Simulation summary

DFT-r2SCAN run on La₂IrAu₃Ga₄ (P-4m2), neutral vacant Au site (5-fold site), 30-atom simulation cell, with respect to the elemental phases finished: formation energy = 1.90 eV
DFT-PBEsol run on Pd₅Ag₂ (C2/c) finished: bulk modulus = 174 GPa
DFT-HSE06 run on Hf3Si2 (P4/mbm), (101) surface, 9.6 Å film finished: density of states within about 0.2 eV of the Fermi level = 0.550 states/eV per atom
HSE06+D3(BJ) run on TeI₄ (P-1), Sb at the Te position, substitution level 1/6 (remark: doubtful: it includes the strain energy of another functional's geometry) finished: substitution energy = -0.10 eV
BEEF-vdW run on CoGe(100) (Pnma), 10.7 Å thick (remark: doubtful) finished: work function = 4.91 eV
DFT-r2SCAN run on ZnN₆ (C2) finished: formation energy = 0.40 eV/atom [lab value: ZnN6 (phase not stated): formation enthalpy = 52 kcal/mol (298.15 K)]
DFT-r2SCAN run on HfPt₅Al (P4/mmm), neutral Al self-interstitial, calculated in a cell of 28 atoms finished: largest shift of a host atom = 0.070 Å
DFT (LDA) run on Po₆Bi₂As₄Se₃ (C2/m) (remark: doubtful: it includes the strain energy of another functional's geometry) finished: energy of mixing from Po2As2Se and Po2Bi2Se in the R-3m structure = 27.21 meV/atom
DFT-HSE06 run on Ba₂ThS₆(100) (P4₂/nmc), 8.2 Å thick finished: ionization potential = 4.79 eV
DFT-HSE06 run on MnFeBr₄ (R-3m) finished: largest spin moment on one atom = 4.557 μB
DFT-r2SCAN run on Ga₆P₅Sb(010) (Cm), 17.6 Å thick finished: ionization potential = 4.90 eV
AM05 run on Na₂AgCl₃(110) (I4/mmm), 11.1 Å thick finished: ionization potential = 5.25 eV
DFT-HSE06 run on Gd2Ge2O7 (P1), Si substituting for Ge (site 4 of 4), 1 in 8 finished: theoretical widest gap near the Fermi level = 5.582 eV, theoretical gap between filled and empty levels = 5.582 eV, net spin moment of the cell = 56 μB, largest spin moment on one atom = 6.848 μB
DFT-PBEsol run on CaAg₂Se₂ (P-3m1) finished: electron effective mass = 0.08 m_e
DFT-HSE06 run on BaNi₃Ge₂ (P6₃/mmc) finished: density of states within about 0.4 eV of the Fermi level = 0.466 states/eV per atom
r2SCAN+rVV10 run on W₃Cr(110) (Fm-3m), 6.5 Å thick (remark: doubtful) finished: density of states within about 0.2 eV of the Fermi level = 0.900 states/eV per atom
TM run on Be2Hf (P6/mmm), (11-20) surface, 5.6 Å film finished: work function = 4.40 eV
DFT-PBEsol run on HfNbAu(100) (P4/nmm), 6.8 Å thick finished: work function = 3.84 eV
DFT-HSE06 run on ordered Zr₀.₂₅Ti₀.₇₅Fe (P4/mmm), neutral Zr-on-Fe antisite defect, calculated in a cell of 32 atoms (remark: doubtful) finished: density of states within about 0.4 eV of the Fermi level = 0.325 states/eV per atom
DFT-PBEsol run on BaZnSn2 (C2/c), Ag substituting for Zn, 1 in 8 finished: substitution energy = -0.11 eV
r2SCAN+D3(BJ) run on BaGa₂Al₄(110) (Cmmm), 8.6 Å thick (remark: doubtful) finished: density of states within about 0.2 eV of the Fermi level = 0.344 states/eV per atom
MACE-MPA-0 (machine-learned potential) run on Ba₂GeO₄ (P2₁/m) finished: bulk modulus = 42 GPa
DFT-r2SCAN run on Ta2VO6 (P42/mnm), Li substituting for Ta, 1 in 8 (remark: not the ground state) finished: lattice constant a = 4.700 Å, lattice constant c = 9.147 Å, mean distance from the doped site to its 6 nearest neighbours = 2.127 Å, change in volume per atom = -2.627 %
DFT-r2SCAN run on ZrTiCu₂Si₄ (P4mm), neutral Cu-on-Zr antisite defect, 32-atom simulation cell, with respect to the elemental phases finished: formation energy = 3.96 eV
DFT-PBEsol run on In₂VFCl₄ (P4/mmm) finished: lattice constant a = 7.212 Å, lattice constant c = 3.847 Å, density = 3.663 g/cm³, mean distance to the nearest neighbour = 2.463 Å, mean distance from V to its 2 nearest neighbours = 1.924 Å
HISS run on BaCuAs(110) (I4₁md), 6.2 Å thick finished: electron affinity = 2.30 eV
PBEsol+DMFT run on CsVP₂S₇ (C2) finished: largest lasting moment of a d shell in the paramagnet = 2.050 μB, largest instantaneous moment of a d shell = 2.354 μB
DFT-PBEsol run on La₅SiTe₄(110) (I4/m), 14.2 Å thick finished: surface energy = 0.64 J/m2
DFT-HSE06 run on HfPtPd₂ (I4/mmm) (remark: doubtful: it includes the strain energy of another functional's geometry) finished: formation energy = -1.04 eV/atom
HISS run on NiSn₂(010) (Pnma), 6.0 Å thick (remark: doubtful) finished: density of states within about 0.2 eV of the Fermi level = 0.407 states/eV per atom
DFT-r2SCAN run on Mg₂Ir₅ZnB₂ (P4/mbm), Pt at the Ir position (14-fold site), substitution level 1/20 finished: density of states within about 0.4 eV of the Fermi level = 0.313 states/eV per atom
rVV10 run on Zr₂Sn₃S₃Se₇ (P1), neutral vacant Sn site (site 1 of 3), 30-atom simulation cell, with respect to the elemental phases (remark: doubtful: it relaxed to a cell whose proportions differ from the given one's by over 8%) finished: formation energy = 3.47 eV